DFT results

Calculations on the gas-phase dissociative ionization e⁻ + SnH2(vinyl) → SnH2⁺ (as loosely held pieces) + C2H3 + 2 e⁻ with PBE0-D3(BJ)//ωB97X-D3(BJ) (remark: not checked against measurements) yield a thermochemical threshold at 0 K of 9.84 eV. Calculations on the Al adatom on Al-terminated D023 Al3Zr(101) (ideal bulk truncation, energetically most favorable termination) with RPBE (remark: the same calculation in r2SCAN missed its lab check on pure metals' adatoms) yield an Em (∥ [010]) of 0.19 eV, an effective diffusion barrier along [010], formation energy plus migration barrier, stoichiometric crystal at 300 °C of 0.80 eV, a migration barrier perpendicular to [010] of 0.54 eV and an effective diffusion barrier across [010], formation energy plus migration barrier, stoichiometric crystal at 300 °C of 1.15 eV. With r2SCAN+rVV10//rev-vdW-DF2, we obtain for CH₃C(O)O* → CH₂C(O)O* + H* on Mo(110) (remark: the same calculation in rev-vdW-DF2 missed its lab check) a reaction barrier measured from the adsorbed reactant of 0.67 eV. Calculations on the reaction Ru(PhEt)(Et-chd) → Ru(PhEt)* + Et-chd* (Ru(PhEt)(Et-chd) = (1-ethyl-1,4-cyclohexadiene)(ethylbenzene)ruthenium) at a full inhibitor layer of bis(dimethylamino)dimethylsilane (bound by SiMe2(NMe2)2 → SiC4H12N* + C2H6N*; 1.1 per nm²) on clean TiN(100) (1.78 nm² supercell) with rev-vdW-DF2//r2SCAN+rVV10 (remark: not checked against measurements; a spectator ligand has slipped on or left its metal; a structure isn't fully relaxed; from a constrained structure, not a true saddle) yield a transition-state energy relative to the separated reactants of 2.25 eV and a change in transition-state energy due to the inhibitor (inhibited − uninhibited, most favorable site on each) of 1.86 eV. Calculations on W(CO)₃ on Si-terminated tetragonal WSi₂(112) with rev-vdW-DF2 yield a shortest W–Si bond length between adsorbate and surface of 2.67 Å, a shortest W-W bond length at the adsorbate/surface interface of 3.32 Å, a longest W–C bond in the adsorbed species of 2.01 Å and an intramolecular C–O bond length of the adsorbed species of 1.16 Å. With PBE0-D4//rev-vdW-DF2, we obtain for solid In(iPr-guan)3 (molecular crystal, space group P-1, 2 formula units per primitive cell) (remark: the same calculation in rev-vdW-DF2 missed its lab check on differences between like compounds; melting and decomposition are ignored; this method overstates metal-organics' vapor pressures, on average over tenfold) a log₁₀[p_vap(25 °C)/Pa] of -2.1, a log₁₀[p_vap(150 °C)/Pa] of 3.9, a log₁₀[p_vap(200 °C)/Pa] of 5.4, a log₁₀[p_vap(250 °C)/Pa] of 6.6 and a sublimation point at 1 Torr of 376 K. With r2SCAN, we obtain for a Cr-for-Ga substitution (Cr_Ga) in indium gallium zinc oxide (InGaZnO₄) (P2/m) (cations ordered, energetically most favourable configuration at each charge) (remark: the supercell may bias an open shell's anisotropy; not checked against measurements) a minimum principal component of the elastic dipole tensor, charge state +1, Fermi level at the valence band maximum (positive for expansion) of -1.5 eV, an intermediate principal value of the force dipole tensor (elastic dipole, positive for dilation of the crystal) in the +1 charge state, EF at the valence band top of 0.0 eV and a maximum principal elastic dipole, charge +1, EF − E_VBM = 0 (positive for expansion) of 3.6 eV. With r2SCAN-D4//ωB97X-D3(BJ), we obtain for the gas-phase dissociative electron attachment e⁻ + ScMe2(OH) → ScMe2⁻ + OH (remark: not checked against measurements) a thermochemical threshold at 0 K of 4.63 eV. With r2SCAN, we obtain for an O atom (bonded to 4 In; 2.82 Å from the defect) at interstitial H (charge +1; as a hydroxyl; nearest metals Zn at 2.4 Å, In at 2.6 Å, Ga at 2.6 Å, In at 2.7 Å and In at 2.8 Å) in amorphous InGaZnO_x (In/Ga/Zn molar ratio 10/1/1) (remark: such values missed their lab check; a learned potential made the glass) a ¹⁷O QCC (C_Q) of 2.01 MHz and an asymmetry ηQ of the quadrupole coupling tensor of 0.22. Calculations on a Re-for-C substitution (Re_C) in 4H-carborundum (site 2a, first coordination shell 4 × Si, average site–Si distance 1.89 Å) with DD-RSH-CAM (remark: spin-orbit coupling matters here, and is left out; less sure for a partly filled d or f shell) yield a donor level (1+/0) above Ev of 1.93 eV, a donor ionization energy (1+/0) of 1.41 eV, an acceptor ionization energy (0/1−) of 2.54 eV and an acceptor level (0/1−) below Ec of 0.80 eV. Calculations on the gas-phase reaction HfCpCl3 + Si(OH)(CH3)(OSiH3)2 → Hf(OSi(CH3)(OSiH3)2)Cl3 + CpH (second reactant: a molecular model of a silanol beside a methyl; surface modeled: a low-k organosilicate) with transition-state theory with Eckart tunneling on ωB97M-V//ωB97X-D3(BJ) (remark: not checked against measurements; another of the model's groups binds in the highest saddle, which may lie too low) yield a log10 rate constant (cm3 molecule-1 s-1, 100 °C, high-P limit) of -25.5, a log10 rate constant (cm3 molecule-1 s-1, 200 °C, high-P limit) of -24.1, a log10 rate constant (cm3 molecule-1 s-1, 300 °C, high-P limit) of -23.0 and a log10 rate constant (cm3 molecule-1 s-1, 400 °C, high-P limit) of -22.3. Calculations on O-deficient site (V_O) with added N close to the a-Al₂O₃/a-InGaZn₄O₇ interface (in the amorphous Al₂O₃, 0.7 Å away from interface 1) with HSE06 (remark: one site in one model) yield a M_tot (spin) for charge state +1 of 0.00 μ_B, a nearest-neighbor distance of the N atom, to O, charge state +1 of 1.571 Å and an IAO partial charge on N (charge state +1) of -0.73 e.